Computed values

* CaAuGaAl (space group Cmc21): r2SCAN number of 5d electrons per gold atom in filled states 9.6, centroid of the occupied Au 5d PDOS (EF = 0) -5.45 eV, number of 4s electrons per gallium atom in filled states 1.3, centroid of the occupied Ga 4s PDOS (EF = 0) -6.45 eV, number of 4p electrons per gallium atom in filled states 2.6, centroid of the occupied Ga 4p PDOS (EF = 0) -2.88 eV
* BaMg2PtSi (space group #107): r2SCAN number of 5p electrons per barium atom in filled states 6.0, centroid of the occupied Ba 5p PDOS (EF = 0) -13.48 eV, number of 5d electrons per platinum atom in filled states 9.4, centroid of the occupied Pt 5d PDOS (EF = 0) -3.04 eV, number of 3p electrons per silicon atom in filled states 4.0, centroid of the occupied Si 3p PDOS (EF = 0) -1.99 eV